orthorhombic YInMn₂O₇ (space group Imma, No. 74) | r2SCAN | calculated band gap 1.96 eV